- linzhiite (iron disilicide): SG4 density of states within about 0.2 eV of the Fermi level 0.397 states/eV per atom, mean Fermi velocity 2.540 10⁵ m/s
- Al₄TeSeS₂ (R3m): HSE06+D3(BJ) elastic constant C13 13.50 GPa, elastic constant C33 44.72 GPa, elastic constant C44 11.69 GPa, Poisson's ratio (Hill average) 0.249